NiSi2 in Fm-3m, (111) surface, 15.7 Å film / DFT-LDA (remark: doubtful: it includes the strain energy of another functional's geometry) / E_surf 1.31 J m-2
monoclinic ordered Hf0.5Zr0.5O2 in Pc / MACE-MPA-0 (machine-learned potential) / volume per atom 11.5 Å^3/atom